{"compound": "orthorhombic PdAuSn8", "space_group": "C222, orthorhombic", "system": "(010) surface, 5.8 Å thick", "method": "r2SCAN", "work function φ [eV]": 4.3}
{"compound": "rhombohedral BiSbI6", "space_group": "R3, rhombohedral", "system": "2D sheet, 1-layer slab", "method": "revPBE+D3", "direction-averaged hole mass mh (harmonic mean) [m₀]": 1.765}
{"compound": "hexagonal NiHI", "space_group": "P6_3/mmc, hexagonal", "system": "(11-20) surface, 4.4 Å thick", "method": "PET-OMat-S (machine-learned potential)", "surface energy per unit area [J/m²]": 0.1}
{"compound": "hexagonal AgCuGa2O4", "space_group": "P-6m2, hexagonal", "system": "neutral gallium vacancy (V_Ga), periodic cell with 32 atoms", "method": "r2SCAN", "total spin magnetic moment of the cell [Bohr magnetons]": 3, "largest local magnetic moment (spin contribution) [Bohr magnetons]": 0.296}
{"compound": "trigonal AgCrTe2", "space_group": "P-3m1, trigonal", "system": "(11-20) surface, 4.2 Å thick", "method": "AM05", "density of states N(E) averaged over approximately EF ± 0.2 eV [states/eV per atom]": 0.503, "spin polarization P close to the Fermi level [%]": 99.86, "largest local magnetic moment (spin contribution) [Bohr magnetons]": 3.200}
{"compound": "ZnPS3", "space_group": "C2/m", "system": "sheet, 1 layer", "method": "r²SCAN+D3(BJ)", "direction-averaged hole mass mh (harmonic mean) [m₀]": 0.495}
{"compound": "WVS4", "space_group": "C2/m", "method": "PBE+D3(BJ)", "ΔHf [eV/atom]": -1.0}
{"compound": "orthorhombic ordered W0.5Mo0.5Se2", "space_group": "Pmmn, orthorhombic", "system": "2D sheet, 2L", "method": "HSEsol", "ionization energy [eV]": 5.5}
{"compound": "monoclinic ordered Sb2Se1.5S1.5", "space_group": "Cm, monoclinic", "method": "PET-OMAD-S (machine-learned potential)", "remark": "doubtful: it includes the strain energy of another functional's geometry", "ΔHf [eV/atom]": -0.2}
{"compound": "bcc Mo", "system": "neutral vacancy (V_Mo), periodic cell with 54 atoms", "method": "PBEsol", "density of states N(E) averaged over approximately EF ± 0.4 eV [states/eV per atom]": 0.647}
{"compound": "tetragonal NiAgCu2", "space_group": "I-4m2, tetragonal", "method": "r2SCAN", "density of states N(E) averaged over approximately EF ± 0.2 eV [states/eV per atom]": 0.446, "average Fermi velocity [10⁵ m/s]": 6.055}
{"compound": "TaTiS2Se2", "space_group": "C2/m", "system": "sheet, 1 layer", "method": "PBE+D3(BJ)", "work function φ [eV]": 5.1}